Calculated properties

| Compound | Space group | Theory | Result |
|---|---|---|---|
| LiNa3S6Th2 | C2/m | r²SCAN | EFG tensor eigenvalue V_zz for Li 0.021 ×10²¹ V/m²; Li quadrupolar asymmetry parameter η_Q 0.13; Li quadrupolar coupling magnitude 0.021 MHz; frequency of the uppermost Li NQR line 0.010 MHz; EFG tensor eigenvalue V_zz for Th 10.3 ×10²¹ V/m²; Th quadrupolar asymmetry parameter η_Q 0.10 |
| Al2BaCaGa2 | P-3m1 | r²SCAN | EFG tensor eigenvalue V_zz for Al 2.31 ×10²¹ V/m²; Al quadrupolar asymmetry parameter η_Q 0.00; Al quadrupolar coupling magnitude 8.19 MHz; frequency of the uppermost Al NQR line 2.46 MHz |
| Si23Zn | Pm-3n | r²SCAN | EFG tensor eigenvalue V_zz for Zn 0.00 ×10²¹ V/m² |
| V15Mo | Cmmm | r²SCAN | EFG tensor eigenvalue V_zz for Mo -0.75 ×10²¹ V/m²; Mo quadrupolar asymmetry parameter η_Q 0.68; Mo quadrupolar coupling magnitude 0.397 MHz; frequency of the uppermost Mo NQR line 0.111 MHz |
| Cr4GeN2Sn | P-6m2 | r²SCAN | EFG tensor eigenvalue V_zz for Sn -22.3 ×10²¹ V/m²; Sn quadrupolar asymmetry parameter η_Q 0.00; EFG tensor eigenvalue V_zz for Ge -14.8 ×10²¹ V/m²; Ge quadrupolar asymmetry parameter η_Q 0.00; Ge quadrupolar coupling magnitude 70.3 MHz; frequency of the uppermost Ge NQR line 11.7 MHz |
| Eu3H3O8V | P2_1/m | r²SCAN | EFG tensor eigenvalue V_zz for V 4.15 ×10²¹ V/m²; V quadrupolar asymmetry parameter η_Q 0.27; V quadrupolar coupling magnitude 5.21 MHz; frequency of the uppermost V NQR line 1.11 MHz |
| Fr4USe5 | I4 | r2SCAN+rVV10 | EFG tensor eigenvalue V_zz for Fr -12.4 ×10²¹ V/m²; Fr quadrupolar asymmetry parameter η_Q 0.81; EFG tensor eigenvalue V_zz for U 55.7 ×10²¹ V/m²; U quadrupolar asymmetry parameter η_Q 0.00 |
| Y12Ni6Sb | Im-3 | r²SCAN | EFG tensor eigenvalue V_zz for Y -4.99 ×10²¹ V/m²; Y quadrupolar asymmetry parameter η_Q 0.42; EFG tensor eigenvalue V_zz for Ni 6.49 ×10²¹ V/m²; Ni quadrupolar asymmetry parameter η_Q 0.95; Ni quadrupolar coupling magnitude 25.4 MHz; frequency of the uppermost Ni NQR line 14.5 MHz |
| Ag3PS4 | P-43n | r²SCAN | EFG tensor eigenvalue V_zz for Ag 13.4 ×10²¹ V/m²; Ag quadrupolar asymmetry parameter η_Q 0.00; EFG tensor eigenvalue V_zz for P 0.00 ×10²¹ V/m²; EFG tensor eigenvalue V_zz for S 17.7 ×10²¹ V/m²; S quadrupolar asymmetry parameter η_Q 0.00; S quadrupolar coupling magnitude 29.8 MHz |
| CdPt(PO4)2 | C2/m | r²SCAN | EFG tensor eigenvalue V_zz for Cd -11.9 ×10²¹ V/m²; Cd quadrupolar asymmetry parameter η_Q 0.86; EFG tensor eigenvalue V_zz for P -3.11 ×10²¹ V/m²; P quadrupolar asymmetry parameter η_Q 0.15 |
| Y6ZnSb2 | P-62m | r2SCAN+rVV10 | EFG tensor eigenvalue V_zz for Zn -2.40 ×10²¹ V/m²; Zn quadrupolar asymmetry parameter η_Q 0.00; Zn quadrupolar coupling magnitude 7.07 MHz; frequency of the uppermost Zn NQR line 2.12 MHz; EFG tensor eigenvalue V_zz for Sb -0.65 ×10²¹ V/m²; Sb quadrupolar asymmetry parameter η_Q 0.00 |
| CdMgS4Zn2 | I-42m | r²SCAN | EFG tensor eigenvalue V_zz for Zn 1.14 ×10²¹ V/m²; Zn quadrupolar asymmetry parameter η_Q 0.00; Zn quadrupolar coupling magnitude 3.35 MHz; frequency of the uppermost Zn NQR line 1.01 MHz; EFG tensor eigenvalue V_zz for S -4.25 ×10²¹ V/m²; S quadrupolar asymmetry parameter η_Q 0.33 |